First-principles data

Task: estimate the r²SCAN+rVV10 result for a surface Pd atom (bonded to 9 Pd, and to Cl of the adsorbate; 0.1 Å above the adsorbate-free surface's top heavy atom; one of 6 alike) beside the adsorbed product of the step TiCl4 → TiCl3* + Cl* on adsorbate-free Pd(111) (areal coverage of 0.95 per square nanometer) (remark: the product may have lower forms).
Answer: shortest Pd–Pd bond 2.73 Å, longest Pd–Pd bond 2.82 Å and d(Pd–Cl_ads) 2.65 Å